First-principles data

Crystal, Space group, Case, Method, Remark, Result
ScHfCu, I4mm, "(110) surface, 8.9 Å film", HSE06, -, calculated band-gap energy 0.0 eV
Ge3Si11C2, P1, "N substituting for C (next to 4 Si), 1 in 4", r²SCAN, doubtful: a label or description may not fit the structure that was computed, average bond length at the dopant site (4 nearest neighbors) 2.109 angstrom
ZrIr2Cu, P4/mmm, "V_Zr^{0}, 32-site supercell, all Δμ = 0 relative to the elemental phases", HSE06, doubtful: it includes the strain energy of another functional's geometry, energy of formation 6.1 eV
La2Ni4GeP3, Cmm2, -, r²SCAN, -, electronic density of states near the Fermi level (within about 0.4 eV) 0.507 states/eV per atom
InAl3P2Sb2, R3m, "Bi_Sb (next to 4 Al), 1 out of 8", evGW0@r2SCAN, -, calculated largest gap near EF 1.190 eV; calculated gap between the highest occupied and lowest unoccupied levels 1.190 eV
MoIr3, P63/mmc, "Ca substituting for Ir, 1 in 18", vdW-DF3-opt1, -, electronic density of states near the Fermi level (within about 0.4 eV) 0.711 states/eV per atom
Ca2Ag, -, "(10-10)-cut slab, thickness ≈ 7 Å, La substituted for the outermost Ca", PBEsol, -, electronic density of states near the Fermi level (within about 0.2 eV) 1.325 states/eV per atom
SiO2, Ibam, "Bi_Si (site 1 of 2), 1 out of 12", TASK, -, total magnetization of the cell 1.001 μB; maximum atom-resolved spin moment 0.271 μB